First-principles data

r²SCAN+D4 predicts that triclinic F24Ge4Hg9Sc2 in P-1, #2 (wavelength: 633, thickness: 10) has a difference in reflectivity between polarization directions at a wavelength of 633 nm of 68 points. r²SCAN gives trigonal Li2Se4V3 in P-3m1, #164 a modulus of rigidity of 42 GPa and a modulus of elasticity in tension of 103 GPa. HSE gives monoclinic BeLi2O4Si in P21/c, #14 a calculated smallest direct gap of 7.74 eV. r²SCAN gives the (10-10) trigonal CrN2V surface in P-3m1, #164 a surface energy of 2.28 J/m². r²SCAN gives rhombohedral Al3CuSe in R-3m, #166 a ρ_calc of 3.81 g/cc, a cohesive energy of 3.79 eV atom⁻¹ and a DOS(EF) of 0.194 per eV per atom. HSE06+D3 gives cubic Br6OSi2 in Pa-3, #205 (remark: relaxed again to an a axis 10% shorter than its try's) an ω_max(Γ) in HSE06 without LO-TO splitting of 1146 1/cm. r²SCAN gives Zr3SnO8 in Pmmm a r2SCAN high-frequency relative permittivity of 4.49. r²SCAN gives the (10-10) hexagonal C2SiTi3 surface in P63/mmc, #194 a surface energy of 2.07 J/m². r²SCAN+rVV10 gives tetragonal Se2Sn in P42/nmc, #137 a B0 of 28 GPa. HSE gives orthorhombic AsBiCdCs2Sr in Pmc21, #26 a calculated smallest direct gap of 0.81 eV. r²SCAN predicts that delta-O3SiSr has a formation enthalpy of -3.25 eV atom⁻¹. Experiment gives O3SiSr (C2/c) a formation enthalpy of -1633.9 kJ/mol, or -3.3868 eV/atom (298 K). rev-vdW-DF2 predicts that triclinic Mo4O14Zr in P-1, #2 has a calculated smallest direct gap of 1.92 eV.